Simulation summary

At the LAK on r2SCAN geometries level, an O atom (bonded to 2 In and 2 Zn; 2.95 Å from the defect) at an O vacancy holding one H (charge -1; as H on metal; the missing O was bonded to 2 In, 1 Ga and 1 Zn; nearest metals Ga at 1.7 Å, Zn at 2.6 Å, In at 2.6 Å, In at 3.0 Å and Zn at 3.4 Å) in InGaZnO4 (amorphous, low density, 4.75 g/cm³) (remark: such values missed their lab check; a learned potential made the glass; it may ionize in a larger cell; metals trap two of the electrons, and in HSE06 such forms are almost never as stable as charge +1; includes a lasting rearrangement of the glass) shows a C_Q (e²qQ/h) of ¹⁷O of 2.38 MHz.